When thermal ALD of Mo on Mo(111) from Mo(CH2CHCH2)Cp(CO)2, then H2 (doses: 10 Pa for 2 s then 100 Pa for 10 s, with 5 s purges) is calculated with a mean-field microkinetic model on optB88-vdW//rev-vdW-DF2 (worse than guessing on published processes) (remark: this model missed its lab check; the precursor already loosens a ligand as it lands; the model has no sink for the precursor's carbon, so any that stays limits growth; no growth of Mo, with solid C favoured; that may be false, as this functional puts deposition too far uphill), the net growth per cycle of molybdenum at a deposition temperature of 100 °C is 0.00 atoms/nm², the net growth per cycle of molybdenum at a deposition temperature of 200 °C is 0.00 atoms/nm², the net growth per cycle of molybdenum at a deposition temperature of 300 °C is 0.00 atoms/nm² and the net growth per cycle of molybdenum at a deposition temperature of 400 °C is 0.00 atoms/nm².